[transition-state theory on rev-vdW-DF2//r²SCAN+rVV10] (0001)-oriented β-Si₃N₄ covered by OH and NH species at respective areal densities of 6.0 and 6.0 per nm², etch step (*N)2(*NH)Si(OH) + HF(g) + NH3(g) → (*N)(*NH)SiF(OH) + *NH + NH3(g) (HF breaking the Si-N back bond (to *N), with NH3 as the proton's relay), cell area 1.50 nm² (remark: r2SCAN+rVV10 missed its lab check on barriers; a higher saddle may lie on the way; a proton is already shared or passed in the adsorbed state; the saddle covers only a later part of the step; the surface is metastable, as it has a lower form): log10 of the rate constant in s⁻¹ for passage from the adsorbed state through the TS at 25 °C = -10.1, log10 of the rate constant in s⁻¹ for passage from the adsorbed state through the TS at 250 °C = 0.2, log10 of the rate constant in s⁻¹ for passage from the adsorbed state through the TS at 600 °C = 5.7